At the DFT-PBE level, Lu-site Hf in rock-salt lutetium monobismuthide (Fm-3m) (Hf doping level: 12.5%) shows an electronic density of states near the Fermi level (within about 0.4 eV) of 0.247 states/eV per atom.